Calculated properties

a-InGaZnO4 (cooling rate 3 K/ps), O atom (bonded to 3 In and 1 Ga; 3.07 Å from the defect) at an O vacancy holding one H (charge +1; as H on metal; the missing O was bonded to 3 In; nearest metals In at 1.9 Å, In at 2.2 Å, In at 2.3 Å, Ga at 2.9 Å and Ga at 3.5 Å)
functional: HSE06 on r2SCAN geometries
remark: such values missed their lab check; a learned potential made the glass
¹⁷O NMR quadrupolar coupling parameter C_Q: 1.91 MHz